Within r2SCAN+rVV10//rev-vdW-DF2, the reaction Ru(EtCp)(dmpd)* → Ru(dmpd)* + (EtCp)* on Ru(0001) precovered with 7.5 NH per nm² (1.59 nm² cell, dmpd: 2,4-dimethylpentadienyl) (remark: the same calculation in rev-vdW-DF2 missed its lab check on clean surfaces' barriers; the layer has a lower arrangement that the search missed; DFT didn't follow the whole path; it binds differently on the clean surface; the clean surface's value is doubtful) is found to have an energy of the transition state less that on the clean surface, both relative to the gas of 1.66 eV.

Within RPBE//rev-vdW-DF2, HCOOH* → COOH* + H* on EtCp-precovered Rh(111) (1.9 EtCp/nm²) (supercell area of 1.57 nm²) (remark: the clean surface's cell may differ in width; the clean surface's value is doubtful) is found to have an energy of the transition state less that on the clean surface, both relative to the gas of 0.28 eV.

Within rev-vdW-DF2, the reaction Mo(N(CH3)2)4* + O* → Mo(CH3NCH2)(N(CH3)2)3* + OH* on Mo(321) precovered with 10.8 O per nm² (1.67 nm² cell) (remark: this method missed its lab check on clean surfaces' barriers; the layer rearranges into a higher form than its reference, and a lower one may exist; the clean surface's cell may differ in width) is found to have an energy of the transition state less that on the clean surface, both relative to the gas of 1.96 eV.